Calculated properties

With DFT-PBE, we obtain for wurtzite AlP a lowest zone-center optical phonon frequency (negative if imaginary) of 104.0 cm⁻¹ and an average high-frequency dielectric constant of 8.202. As measured, AlP (cubic, F-43m) has an electronic permittivity of 7.4.
Calculations on MoMnN (P2/c) with DFT-PBE yield a net spin moment of 0.68 μB/atom.
Calculations on AlNbO<sub>4</sub> (P2<sub>1</sub>/c) with DFT-r2SCAN (remark: doubtful) yield an effective mass of electrons of 1.13 m0.
With WC, we obtain for Li<sub>2</sub>NbOsN<sub>6</sub> (R-3) (constrained to the Li<sub>2</sub>NbOsO<sub>6</sub> lattice) a density of states N(E) averaged over approximately E<sub>F</sub> ± 0.2 eV of 0.860 states/eV per atom.
Calculations on WNbVSi<sub>6</sub> (P2) with DFT-PBE yield a ρ of 6.665 g cm⁻³, a mean distance to the closest neighbouring atom of 2.518 Å, a cell parameter a of 4.671 Å, a b of 6.487 Å, a lattice parameter c of 4.689 Å and a lattice angle β of the conventional cell of 119.5 °.
Calculations on 3R-WS<sub>2</sub> with optB88-vdW yield a theoretical VBM–CBM gap of 1.04 eV. In the lab, it shows an optical gap of 2.07 eV (3R).
With DFT-PBEsol, we obtain for GdRu<sub>2</sub>Ge<sub>2</sub> (I4/mmm) (biaxially strained by +1% in the (001) plane, cell otherwise fixed) a density of states N(E) averaged over approximately E<sub>F</sub> ± 0.2 eV of 0.567 states/eV per atom, a spin polarization near the Fermi level of -7.86 %, a largest atomic spin magnetic moment of 6.801 μ_B, a total energy per atom referenced to zero strain of 3.155 meV/atom and a mean biaxial stress (tension positive) of 3.136 GPa.
Calculations on WIrO4 (Cmmm) (-2.4% uniaxial strain along [010]) with DFT (LDA) yield a V/N of 10.6 Å3/atom.
Calculations on B2 NiGa (Pm-3m) with DFT-PBEsol yield a density of states N(E) averaged over approximately E<sub>F</sub> ± 0.2 eV of 0.455 states/eV per atom and a Fermi-surface average of v<sub>F</sub> of 6.705 10⁵ m/s.
Calculations on WReS<sub>4</sub> (P-6m2) (at p = 2 GPa) with DFT (LDA) yield a density of states N(E) averaged over approximately E<sub>F</sub> ± 0.2 eV of 0.527 states/eV per atom.
Calculations on orthorhombic LaTaO<sub>4</sub> (shear strain of +4.5% between the [100] and [010] directions) with DFT-r2SCAN yield a theoretical VBM–CBM gap of 3.83 eV.
With DFT-PBE, we obtain for NaCl-type GaN ((001) plane strained biaxially by -1.5%) a total energy per atom referenced to zero strain of 4.715 meV/atom and a mean biaxial stress (tension positive) of -5.261 GPa.
With DFT-PBE, we obtain for hexagonal LaH<sub>3</sub>O<sub>3</sub> an effective mass of electrons of 0.58 m0.
With DFT-PBE, we obtain for B2 AlNi (Pm-3m) ((111) plane strained biaxially by +1.5%) a cell parameter a of 2.915 Å, a ρ of 5.744 g cm⁻³, a mean distance to the closest neighbouring atom of 2.488 Å, a shortest Ni–neighbor distance in the first coordination shell of 2.488 Å, a longest Ni bond length in the first coordination shell of 2.537 Å and an ε<sub>⊥</sub> (normal to the (111) plane) of -0.706 %. As measured, unstrained AlNi (B2, Pm-3m) has a = 2.887 Å. As measured, unstrained AlNi (Pm-3m) has a density of 5.86 g/cm³.
With GFN1-xTB (tight binding), we obtain for InGaAl2P4 (P3m1, no. 156) (+3% biaxial strain in the (0001) plane) a lowest zone-center optical phonon frequency (negative if imaginary) of 49.77 cm⁻¹.
Calculations on TcN (Pm-3m) (at p = 1.5 GPa) with LAK yield a density of states N(E) averaged over approximately E<sub>F</sub> ± 0.2 eV of 0.647 states/eV per atom.